r2SCAN+rVV10 with HSE06 band edges run on ordered CdSe0.25S0.75 (Pmn2_1), cadmium monovacancy (V(Cd)), site 2a: 0 0.16 0 (remark: further charges may be stable) finished: emission width at 300 K (electron capture at charge -1) = 0.37 eV
r2SCAN with HSE06 band edges run on calcium titanate-type Al2MgO4, native aluminum interstitial (Al(i)) (remark: further charges may be stable) finished: emission width at 300 K (hole capture at charge +1) = 0.92 eV
r2SCAN with HSE06 band edges run on AgScSe2 (P-3m1), substitutional fluorine impurity at the selenium site (F(Se)) finished: emission width at 300 K (hole capture at charge -1) = 0.33 eV
r2SCAN+rVV10 with HSE06 band edges run on Mg2HgTe3 (Cc), La on Hg's site finished: emission width at 300 K (hole capture at charge -1) = 0.38 eV
r2SCAN with HSE06 band edges run on La4O7Se3Si2 (I4_1/amd), substitutional fluorine impurity at the oxygen site (F(O)), Wyckoff 32i, at 0.12 0.11 0.04 in direct coordinates finished: emission width at 300 K (hole capture at charge -1) = 0.63 eV
r2SCAN with HSE06 band edges run on Ba2LaO6Ta (C2/m), oxygen monovacancy (V(O)), on the 8j site with fractional coordinates 0.04, 0.27, 0.31 (remark: further charges may be stable) finished: emission width at 300 K (hole capture at charge +1) = 0.60 eV
r2SCAN with HSE06 band edges run on AsNbO5 (P4/n), substitutional nitrogen impurity at the oxygen site (N(O)), 8g (0.05, 0.7, 0.77) (remark: further charges may be stable) finished: emission width at 300 K (electron capture at charge 0) = 0.71 eV
r2SCAN with HSE06 band edges run on BaO3Sn2 (C2/c), substitutional indium impurity at the tin site (In(Sn)) finished: emission width at 300 K (electron capture at charge 0) = 0.38 eV